PBEsol ΔSCF on r2SCAN+rVV10 geometries predicts that a surface Ru atom (bonded to 9 Ru, and to N of the adsorbate; 1.2 Å below the adsorbate-free surface's top heavy atom) beside intact adsorbed BuNH2 on Ru(0001)-(2×2) with 0.25 ML of O in hcp sites (areal coverage of 0.99 per square nanometer) (remark: its lab check passed, but had no case like this) has a core-level Ru 3d5/2 binding energy (from the Fermi level, calibrated to one measured line) of 279.75 eV and a core-level Ru 3d5/2 binding-energy shift (relative to the substrate's own line) of -0.25 eV.

r2SCAN ΔSCF on r2SCAN+rVV10 geometries predicts that a Ru atom (in C5H5Ru; bonded to 5 C, and to 3 O and Hf of the surface) of the adsorbed product of the step O-H* + RuCp2 → O-Ru(C5H5)* + CpH on (-111)-oriented monoclinic HfO2 after surface hydroxylation (2.3 × 10¹⁴ terminal and 2.3 × 10¹⁴ bridging OH groups/cm²) (areal coverage of 0.76 per square nanometer) (remark: its lab check passed, but had no case like this; its calibration, in a metal, may not carry over; the product may have lower forms; less sure for a transition metal in a compound) has a core-level Ru 3d5/2 binding energy (from the vacuum level of the adsorbate-free surface, calibrated to one measured line) of 285.94 eV.

RPBE ΔSCF on r2SCAN+rVV10 geometries predicts that a surface Ru atom (bonded to 6 Al and 4 Ru, and to N of the adsorbate; 0.2 Å above the adsorbate-free surface's top heavy atom; one of 2 alike) beside intact adsorbed SiH(NMe2)3 on bare RuAl (110) substrate (areal coverage of 1.00 per square nanometer) (remark: its lab check passed, but had no case like this; its calibration, in a metal, may not carry over; at best metastable, as a reacted form is lower) has a core-level Ru 3d5/2 binding energy (from the Fermi level, calibrated to one measured line) of 278.85 eV.

r2SCAN ΔSCF on r2SCAN+rVV10 geometries predicts that a Ru atom (in H2O4Ru; bonded to 4 O, and to 3 Si of the surface) of reacted RuO4 (split into Ru (on Si), 2 × OH (with H from the slab, on Si) and 2 × O (on Si)) on Si(111), with one H on each top Si atom (coverage 0.87 per nm²) (remark: its lab check passed, but had no case like this; its calibration, in a metal, may not carry over; other products may be lower; less sure, as electrons probably drifted into a level that the hole pulls down; less sure for a transition metal in a compound) has a core-level Ru 3d5/2 binding energy (from the vacuum level of the adsorbate-free surface, calibrated to one measured line) of 283.39 eV.

r2SCAN ΔSCF on r2SCAN+rVV10 geometries predicts that a Ru atom (in C5H5Ru; bonded to 5 C, and to 3 O of the surface) of the adsorbed product of the step O-H* + RuCp2 → O-Ru(C5H5)* + CpH on hydroxylated α-Al2O3(0001), with 15.3 bridging OH per nm² (coverage 0.73 per nm²) (remark: its lab check passed, but had no case like this; its calibration, in a metal, may not carry over; the product may have lower forms; less sure for a transition metal in a compound) has a core-level Ru 3d5/2 binding energy (from the vacuum level of the adsorbate-free surface, calibrated to one measured line) of 284.46 eV.

RPBE ΔSCF on r2SCAN+rVV10 geometries gives a Ru atom (in O3Ru; bonded to 3 O, and to Pt of the surface) of the adsorbed product of the step RuO4 → RuO3* + O* on uncovered (111) face of platinum (areal coverage of 0.94 per square nanometer) (remark: its lab check passed, but had no case like this; the program warned about the relaxation's electronic state; its calibration, in a metal, may not carry over; the product may have lower forms; less sure for a transition metal in a compound) a core-level Ru 3d5/2 binding energy (from the Fermi level, calibrated to one measured line) of 282.06 eV.